First-principles data

## Co4Ni5PtCu2 (I4/mmm)
EAM (force field) results
polycrystalline transverse sound velocity: 2.566 km/s
Debye temperature from elastic wave velocities: 380.8 K

## Li2ZnSiS2Te2 (C2)
PBEsol results
polycrystalline transverse sound velocity: 2.077 km/s
Debye temperature from elastic wave velocities: 244.1 K

## cesium metatantalate (Cmmm, #65)
PBEsol results
polycrystalline transverse sound velocity: 2.798 km/s
Debye temperature from elastic wave velocities: 380.9 K

## Al6CuNi5 (Immm, #71)
SevenNet-0 (machine-learned potential) results
polycrystalline transverse sound velocity: 3.051 km/s
Debye temperature from elastic wave velocities: 419.8 K

## La2Br4ICl (Amm2, #38)
HISS results
polycrystalline transverse sound velocity: 1.200 km/s
Debye temperature from elastic wave velocities: 120.6 K

## Cd2SrWO6 (C2/m, #12)
PBEsol results
polycrystalline transverse sound velocity: 2.263 km/s
Debye temperature from elastic wave velocities: 317.1 K

## Hf2ZrGa3Al6 (Fmmm)
MACE-MPA-0 (machine-learned potential) results
polycrystalline transverse sound velocity: 3.455 km/s
Debye temperature from elastic wave velocities: 441.7 K

## CdHg4SSeTe3 (Cm, #8)
SevenNet-0 (machine-learned potential) results
polycrystalline transverse sound velocity: 1.109 km/s
Debye temperature from elastic wave velocities: 115.8 K

## AlIn3O4F4 (P3m1, #156)
HSE06 results
polycrystalline transverse sound velocity: 2.814 km/s
Debye temperature from elastic wave velocities: 388.3 K

## Ti4TaWAl6 (C2/m, #12)
MACE-MPA-0 (machine-learned potential) results
polycrystalline transverse sound velocity: 3.175 km/s
Debye temperature from elastic wave velocities: 420.2 K

## InAl3P2Sb2 (R3m, #160)
optB88-vdW results
polycrystalline transverse sound velocity: 2.880 km/s
Debye temperature from elastic wave velocities: 317.6 K

## CrPdFeNi3 (R3m, #160)
PET-OMat-S (machine-learned potential) results
remark: not the ground state
polycrystalline transverse sound velocity: 2.874 km/s
Debye temperature from elastic wave velocities: 412.9 K